1. InTe2 [P-3m1]: rev-vdW-DF2 magnetic moment 0.0 μB per atom
2. V$_3$Ni$_9$Cu$_3$Zn [P2$_1$/m, no. 11]: DFT-r2SCAN magnetic moment 0.0 μB per atom
3. CaB$_5$O$_7$F$_3$ [Cmc2$_1$, no. 36]: DFT-r2SCAN magnetic moment 0.0 μB per atom
4. CaAl2ThO6 [R32]: DFT-r2SCAN magnetic moment 0.0 μB per atom
5. Y2HfS5 [C2/m]: DFT-HSE06 magnetic moment 0.0 μB per atom
6. TiTaP2 [R-3m]: DFT-r2SCAN magnetic moment 0.0 μB per atom
7. K$_2$ZnSnO$_3$ [P2$_1$3, no. 198]: DFT-r2SCAN magnetic moment 0.0 μB per atom
8. BC$_{35}$N$_2$ [Cm, no. 8]: r2SCAN+rVV10 magnetic moment 0.0 μB per atom
9. Ti$_4$Au$_2$AlN$_2$ [P6$_3$/mmc, no. 194]: DFT-r2SCAN (remark: the magnetic order is undecided) magnetic moment 0.1 μB per atom
10. Na3TmSi2O7 [P6_3]: DFT-r2SCAN (remark: 4f moments left out) magnetic moment 0.0 μB per atom
11. NiB$_{48}$As$_8$ [Cm, no. 8]: DFT-r2SCAN magnetic moment 0.0 μB per atom
12. Ti$_3$Hg$_4$B$_4$ [P$\bar{3}$m1, no. 164]: r2SCAN+rVV10 magnetic moment 0.0 μB per atom